Calculated properties

With PBE0-D3(BJ)//ωB97X-D3(BJ), we obtain for the reactant complex (RC) of the oxidative addition Ni(CO)3(g) + H2O(g) → NiH(OH)(CO)3(g) (2S+1 = 1) (remark: not checked against measurements) a H(298 K) − ΣH(free reactants, 298 K) of -18.3 kJ mol⁻¹.